We ran optB88-vdW on Cl substituting for N in δ′-NbN in P63/mmc (1 in 18) and found that its average DOS within approximately ±0.4 eV of the Fermi level is 0.232 states/eV per atom. We ran r2SCAN on a neutral vacant oxygen site (Va$_\text{O}$) in double perovskite Ba$_2$NaOsO$_6$ (30-atom cell) (remark: doubtful) and found that its average DOS within approximately ±0.4 eV of the Fermi level is 0.291 states/eV per atom and its spin polarization around the Fermi energy is 91.68 %. We ran PBEsol on iron at the cobalt position (Fe$_\text{Co}$) in CoTe in P6$_3$/mmc (12.5% Fe) (remark: doubtful: the average over energy may be far from the value at the Fermi level itself, and can even change the other way) and found that its average DOS within approximately ±0.4 eV of the Fermi level is 0.871 states/eV per atom. When Ti$_2$Ru$_2$IrRhAl$_2$ in I4mm is calculated with BLYP, the average DOS within approximately ±0.4 eV of the Fermi level is 0.297 states/eV per atom. We ran r2SCAN on a neutral Sn-on-Au antisite in AuCu3Sn4 in C2 (32-atom cell) and found that its average DOS within approximately ±0.4 eV of the Fermi level is 0.326 states/eV per atom. We ran PBEsol on ordered Hf$_{0.25}$Zr$_{0.75}$ in P6$_3$/mmc and found that its average DOS within approximately ±0.4 eV of the Fermi level is 1.027 states/eV per atom. When IrCu$_3$Al$_8$ in C222 is calculated with WC, the average DOS within approximately ±0.4 eV of the Fermi level is 0.379 states/eV per atom. When Bi$_2$ScTiO$_6$ in R3 is calculated with r2SCAN, the average DOS within approximately ±0.4 eV of the Fermi level is 0.229 states/eV per atom. When mercury at the gallium position (Hg$_\text{Ga}$) in In$_2$GaAs$_2$Sb in P3m1 (1 in 4) is calculated with r2SCAN+D4, the average DOS within approximately ±0.4 eV of the Fermi level is 0.135 states/eV per atom. We ran r2SCAN on ordered HfSe$_{0.5}$Te$_{1.5}$ in P3m1 and found that its average DOS within approximately ±0.4 eV of the Fermi level is 0.210 states/eV per atom. We ran r2SCAN on a neutral vacant tin site (Va$_\text{Sn}$) in SnTe$_2$ in I4$_1$/amd (24-atom cell) and found that its average DOS within approximately ±0.4 eV of the Fermi level is 0.452 states/eV per atom. We ran PBEsol on Al substituting for Co (site 3 of 6) in Co3Zn2 in P3m1 (5.56% Al) and found that its average DOS within approximately ±0.4 eV of the Fermi level is 0.894 states/eV per atom, its spin polarization around the Fermi energy is -45.46 %, its net spin magnetic moment per cell is 22.25 Bohr magnetons and its maximum site-projected spin moment is 1.526 Bohr magnetons. When CrB4 in Pnnm is calculated with TPSS, the average DOS within approximately ±0.4 eV of the Fermi level is 0.121 states/eV per atom. When WVO$_4$ in P2$_1$ is calculated with LDA, the average DOS within approximately ±0.4 eV of the Fermi level is 0.442 states/eV per atom. When lautite (CuAsS) is calculated with AM05, the average DOS within approximately ±0.4 eV of the Fermi level is 0.095 states/eV per atom. When a neutral vacant zirconium site (Va$_\text{Zr}$) in Zr$_2$N in P4$_2$/mnm (24-atom cell) is calculated with TPSS (remark: doubtful: the average over energy may be far from the value at the Fermi level itself, and can even change the other way), the average DOS within approximately ±0.4 eV of the Fermi level is 0.608 states/eV per atom. We ran r2SCAN on bromine at the sulfur position (Br$_\text{S}$) (4-fold site) in LaMo$_6$S$_8$ in R$\bar{3}$ (1 in 16) (remark: doubtful) and found that its average DOS within approximately ±0.4 eV of the Fermi level is 0.180 states/eV per atom. We ran PBE on a neutral native nitrogen interstitial (N$_\text{i}$) in Mo$_3$CrN$_4$ in P$\bar{3}$m1 (32-atom cell) (remark: doubtful) and found that its average DOS within approximately ±0.4 eV of the Fermi level is 0.428 states/eV per atom, its net spin magnetic moment per cell is 0.082 Bohr magnetons, its maximum site-projected spin moment is 1.686 Bohr magnetons and its spin polarization around the Fermi energy is 1.88 %. When Fe in Fm$\bar{3}$m is calculated with vdW-DF-cx (remark: doubtful), the average DOS within approximately ±0.4 eV of the Fermi level is 1.617 states/eV per atom. We ran optB86b-vdW on B substituting for Si (site 2 of 2) in SnGe5Si2 in P3m1 (1 in 8) (remark: doubtful) and found that its average DOS within approximately ±0.4 eV of the Fermi level is 0.087 states/eV per atom. We ran rVV10 on a Pb-on-Ru substitution (Pb_Ru) in Ru2Cl3Br3 in Amm2 (1 out of 8) (remark: doubtful) and found that its average DOS within approximately ±0.4 eV of the Fermi level is 0.708 states/eV per atom. When HfZr$_5$CN$_5$ in Cm is calculated with r2SCAN, the average DOS within approximately ±0.4 eV of the Fermi level is 0.288 states/eV per atom and the mixing enthalpy with respect to C2/m Hf$_6$CN$_5$ and C2/m Zr$_6$CN$_5$ is -3.847 meV/atom. When a neutral vacant hafnium site (Va$_\text{Hf}$) (5-fold site) in Hf$_4$CN$_2$ in I$\bar{4}$m2 (35-atom cell) is calculated with PBE, the average DOS within approximately ±0.4 eV of the Fermi level is 0.452 states/eV per atom. When As substituting for Si (site 1 of 7) in SnSi7 in P3m1 (1 in 28) is calculated with r2SCAN, the average DOS within approximately ±0.4 eV of the Fermi level is 0.123 states/eV per atom.